First-principles data

Calculations on La2Co3Ga [R-3m] with r2SCAN yield an electronic DOS in a window of about ±0.2 eV centered on the Fermi energy of 0.469 states/eV per atom.

With HSE06, we obtain for purple plague (AuAl2) [Fm-3m] (+2% uniaxial strain along [110], other dimensions held) an electronic DOS in a window of about ±0.2 eV centered on the Fermi energy of 0.260 states/eV per atom and a ⟨vF⟩ of 12.70 10⁵ m/s.

Calculations on TaRuFeIn [F-43m] with LDA yield an electronic DOS in a window of about ±0.2 eV centered on the Fermi energy of 0.243 states/eV per atom and a ⟨vF⟩ of 2.261 10⁵ m/s.

Calculations on CoNiInSb [Pmn21] with PBEsol yield an electronic DOS in a window of about ±0.2 eV centered on the Fermi energy of 0.662 states/eV per atom.

Calculations on Ba2LiAuIn4 [Amm2] with r2SCAN yield an electronic DOS in a window of about ±0.2 eV centered on the Fermi energy of 0.453 states/eV per atom.

With HSE06, we obtain for W3Pt [Pm-3n] an electronic DOS in a window of about ±0.2 eV centered on the Fermi energy of 0.651 states/eV per atom.

Calculations on Co4Al2Si3Ge [Cm] (at 5 GPa) with PBEsol yield an electronic DOS in a window of about ±0.2 eV centered on the Fermi energy of 0.292 states/eV per atom.

Calculations on V2CoIn [Immm] with MS-PBEl yield an electronic DOS in a window of about ±0.2 eV centered on the Fermi energy of 1.029 states/eV per atom and a ⟨vF⟩ of 2.312 10⁵ m/s.